{"formula": "In₅Ga₂As₇", "sg": "Cm, No. 8", "case": "In-site Zn (site 4 of 5), 1 out of 15", "xc": "HSE06 hybrid DFT", "calculated largest energy gap near the Fermi level [eV]": 0.306, "calculated HOMO-LUMO energy gap ΔE_HL [eV]": 0.000}
{"formula": "diindium pentatelluride(II)", "sg": "C2/c, No. 15", "case": "sheet, 3-layer stack", "xc": "MS-PBEl", "ionisation energy [eV]": 5.00}
{"formula": "aluminium diboride(10-11) surface", "sg": "P6/mmm, No. 191", "case": "film 18.3 angstroms in thickness", "xc": "HISS", "remark": "doubtful", "E_vac − E_F [eV]": 4.32}
{"formula": "MoGe₂O₆(001) surface", "sg": "C2/c, No. 15", "case": "film 7.9 angstroms in thickness", "xc": "HSE06 hybrid DFT", "remark": "doubtful: the run may have ended in a false, metastable or unconverged electronic or spin state", "calculated electronic band gap [eV]": 0.00}
{"formula": "ordered Sr₀.₅Ca₀.₅RuGe", "sg": "P4mm, No. 99", "xc": "GGA-PBEsol", "average DOS within approximately ±0.4 eV of the Fermi level [states/eV per atom]": 0.462}
{"formula": "AuAg₄In(11-20) surface", "sg": "P3m1, No. 156", "case": "film 7.4 angstroms in thickness", "xc": "HSEsol", "calculated electronic band gap [eV]": 0.00}
{"formula": "Zr₆VGa₂", "sg": "P-62m, No. 189", "xc": "optB88-vdW", "average DOS within approximately ±0.2 eV of the Fermi level [states/eV per atom]": 1.024}
{"formula": "Hf₄SiC₂", "sg": "Cmcm, No. 63", "xc": "GGA-PBEsol", "average DOS within approximately ±0.4 eV of the Fermi level [states/eV per atom]": 0.406, "G_VRH [GPa]": 114.2, "polycrystalline Young's modulus (Hill) [GPa]": 284.3, "Γ-point frequency of the computational cell's topmost phonon branch [cm⁻¹]": 600.8, "Poisson's ratio (Voigt–Reuss–Hill average)": 0.245, "polycrystalline longitudinal elastic wave velocity v_l [km/s]": 5.304}
{"formula": "BiSb₅Te₉", "sg": "P3m1, No. 156", "case": "neutral Bi antisite on the Sb site (site 1 of 5), supercell size: 45 atoms", "xc": "r²SCAN+D3(BJ)", "average displacement of first-nearest-neighbor atoms away from the defect site [Å]": 0.057, "maximum atomic displacement in the host lattice [Å]": 0.084}
{"formula": "Y3CuGa2Al3", "sg": "P-62m", "case": "(10-10) surface, 6.0 Å film", "xc": "HSEsol", "remark": "doubtful: it includes the strain energy of another functional's geometry", "specific surface energy [J m-2]": 1.59}
{"formula": "NbMnAu2", "sg": "P4/mmm", "case": "neutral Au vacancy, 32-atom cell, from the pure elements", "xc": "MACE-MPA-0 (machine-learned potential)", "defect formation enthalpy ΔH_f [eV]": 1.77}
{"formula": "Ta₂SbO₇F", "sg": "Cmmm, No. 65", "xc": "HSE06 hybrid DFT", "remark": "doubtful", "m_h* (harmonic average over directions) [m_0]": 2.054}